Computed values

Within DFT-HSE06, In5Al3As6Sb2 (space group P1) is found to have a calculated largest spacing between adjacent energy levels near the Fermi level of 0.944 eV and a calculated energy gap between occupied and unoccupied states of 0.944 eV. P_O in Ca4IrO6 (space group R-3c) (4.17% P) was studied in SOGGA, where its calculated largest spacing between adjacent energy levels near the Fermi level equals 1.410 eV and its calculated energy gap between occupied and unoccupied states equals 0.000 eV. Within DFT-HSE06, As_S in a sheet of ZrS2 (1 in 24) (remark: doubtful: the cell isn't fully relaxed) is found to have a calculated largest spacing between adjacent energy levels near the Fermi level of 1.256 eV and a calculated energy gap between occupied and unoccupied states of 0.000 eV. Li_Cd in alpha-CdP2 (1 in 8) was studied in DFT-HSE06, where its calculated largest spacing between adjacent energy levels near the Fermi level equals 1.923 eV and its calculated energy gap between occupied and unoccupied states equals 0.000 eV. Measurements on undoped CdP2 (phase not stated) find a band gap of 1.93 eV (approximate).